DFT results

Calculations on trigonal Sr<sub>2</sub>CoZnO<sub>2</sub>Se<sub>2</sub> (space group P3m1) with MACE-MPA-0 (machine-learned potential) yield an elastic constant C44 of 28.67 GPa, a Poisson's ratio (Hill average) of 0.290, a longitudinal speed of sound in a polycrystal of 4.241 km/s, a transverse speed of sound in a polycrystal of 2.305 km/s and an elastic Debye temperature of 278.3 K.
Calculations on trigonal In<sub>5</sub>AlP<sub>5</sub>Bi (space group P3m1) with PET-OMAD-S (machine-learned potential) yield an elastic constant C44 of 18.78 GPa, a Poisson's ratio (Hill average) of 0.334, a longitudinal speed of sound in a polycrystal of 4.182 km/s, a transverse speed of sound in a polycrystal of 2.090 km/s and an elastic Debye temperature of 235.1 K.
With SevenNet-l3i5 (machine-learned potential), we obtain for hexagonal Y<sub>3</sub>Au<sub>2</sub>Ag<sub>3</sub> (space group P-62m) an elastic constant C44 of 31.80 GPa, a Poisson's ratio (Hill average) of 0.346, a longitudinal speed of sound in a polycrystal of 3.509 km/s, a transverse speed of sound in a polycrystal of 1.700 km/s and an elastic Debye temperature of 199.3 K.
Calculations on tetragonal Ba<sub>4</sub>SrO<sub>5</sub> (space group I4/m) with MACE-MPA-0 (machine-learned potential) yield an elastic constant C44 of 35.02 GPa, a Poisson's ratio (Hill average) of 0.265, a longitudinal speed of sound in a polycrystal of 4.503 km/s, a transverse speed of sound in a polycrystal of 2.547 km/s and an elastic Debye temperature of 305.7 K.
With HSE12+SOC, we obtain for cubic MgSr (space group Pm-3m) an elastic constant C44 of 19.27 GPa, a longitudinal speed of sound in a polycrystal of 3.738 km/s, a transverse speed of sound in a polycrystal of 2.130 km/s and an elastic Debye temperature of 210.6 K.
Calculations on trigonal SrCd<sub>2</sub>P<sub>2</sub> (space group P-3m1) with MACE-MPA-0 (machine-learned potential) yield an elastic constant C44 of 27.32 GPa, a Poisson's ratio (Hill average) of 0.280, a longitudinal speed of sound in a polycrystal of 4.331 km/s, a transverse speed of sound in a polycrystal of 2.395 km/s and an elastic Debye temperature of 274.1 K.
With DFT (r2SCAN), we obtain for rhombohedral In<sub>7</sub>PAs<sub>4</sub>Sb<sub>2</sub> (space group R3m) an elastic constant C44 of 23.37 GPa, a Poisson's ratio (Hill average) of 0.290, a Vickers hardness (empirical estimate) of 3.949 GPa, a longitudinal speed of sound in a polycrystal of 4.024 km/s, a transverse speed of sound in a polycrystal of 2.189 km/s and an elastic Debye temperature of 234.1 K.
Calculations on trigonal ZrVMo<sub>2</sub>N<sub>4</sub> (space group P3m1) with PET-MAD-S 1.6 (machine-learned potential) yield an elastic constant C44 of 235.2 GPa, a Poisson's ratio (Hill average) of 0.244, a longitudinal speed of sound in a polycrystal of 8.070 km/s, a transverse speed of sound in a polycrystal of 4.699 km/s and an elastic Debye temperature of 714.6 K.
Calculations on Mo4VCo5 (space group P4/mmm) with MACE-MPA-0 (machine-learned potential) yield an elastic constant C44 of 109.3 GPa, a Poisson's ratio (Hill average) of 0.342, a longitudinal speed of sound in a polycrystal of 5.987 km/s, a transverse speed of sound in a polycrystal of 2.936 km/s and an elastic Debye temperature of 419.9 K.
Calculations on Sc6In2BN (space group P4/mmm) with DFT (r2SCAN) yield an elastic constant C44 of 78.37 GPa, a Poisson's ratio (Hill average) of 0.174, a longitudinal speed of sound in a polycrystal of 6.670 km/s, a transverse speed of sound in a polycrystal of 4.190 km/s and an elastic Debye temperature of 513.7 K.
With PET-OMAD-S (machine-learned potential), we obtain for Mg2ZnBN3 (space group P63/mmc) an elastic constant C44 of 22.60 GPa, a Poisson's ratio (Hill average) of 0.346, a longitudinal speed of sound in a polycrystal of 7.138 km/s, a transverse speed of sound in a polycrystal of 3.467 km/s and an elastic Debye temperature of 505.8 K.
With PET-OMat-S (machine-learned potential), we obtain for tetragonal Ti<sub>5</sub>Pd<sub>2</sub> (space group I4/mmm) an elastic constant C44 of 46.98 GPa and a Poisson's ratio (Hill average) of 0.382.